Calculated properties

Cd6S5Se in P3m1, As substituting for S (site 5 of 5), 20% As / HSE06 (remark: doubtful: the step to a band edge, which was taken from another method's bands, may not hold here) / calculated E_gap (HOMO-LUMO) 0.000 eV
MgNi2P in Pnma, (100) surface, 16.0 Å film / PBE (remark: doubtful: it includes the strain energy of another functional's geometry) / surface energy γ 1.34 J/m^2